DFT results

AM05 run on Ba2PtCuZn6 (Fm-3m) (remark: doubtful) finished: DOS within ~0.2 eV of E_F = 0.631 states/eV per atom
HSE06+BSE run on hexagonal Gd2O3, +1% equibiaxial strain in (10-10) (remark: doubtful: the k-points may have missed a band edge, or a crossing of bands) finished: excitation energy of the lowest-lying bright excitonic state = 5.279 eV, refractive index at λ = 589 nm from the Bethe–Salpeter equation = 2.093; vs experiment: unstrained Gd2O3 (C, Ia-3): refractive index 1.977 (at 589 nm)